DFT results

- (001) CsAgHfTe3 surface (space group No. 11): r²SCAN+rVV10 surface formation energy 0.36 J m-2
- K2HgGeSe4 (space group No. 121): r²SCAN+rVV10 K_0 27 GPa
- Er3CoI3 (space group No. 11), neutral vacant I site, iodine chemical potential at its upper limit: r²SCAN+rVV10 defect formation enthalpy ΔH_f 3.21 eV
- Be3WN4 (space group No. 62): DFT-r2SCAN K_0 181 GPa
- BaMg3CdTe5 (space group No. 198): r²SCAN+rVV10 modulus of rigidity 12 GPa, modulus of elasticity 33 GPa
- Rb4Fe16GeAsTe14 (space group Cm): DFT-r2SCAN modulus of rigidity 13 GPa, modulus of elasticity 33 GPa
- (001) Ag5Bi4Se4S5 surface (space group No. 139): r²SCAN+rVV10 surface formation energy 0.44 J m-2
- TiSi4O10 (space group No. 82): DFT-HSE06 ΔE_f -2.97 eV per atom
- BaGeO3 (space group No. 19): DFT-HSE06 calculated E_g (direct) 5.58 eV, calculated SOC-corrected band gap 5.49 eV, density ρ 4.98 g/cm^3, E_compound − E_competing phases 24 meV atom⁻¹; vs expt.: BaGeO3 (hexagonal): density = 4.73 g/cm³
- HgCd3O4 (space group No. 65): DFT-r2SCAN modulus of rigidity 38 GPa, modulus of elasticity 102 GPa
- Hg2In3AlSn2P8 (space group No. 81): r²SCAN+rVV10 ionisation energy of a hydrogen-like donor 5.0 meV, effective donor Bohr radius a_D 100.8 Å, static dielectric constant for point-charge screening 14.3
- (520) LaSi2 surface (space group No. 212): DFT-r2SCAN WF 3.49 eV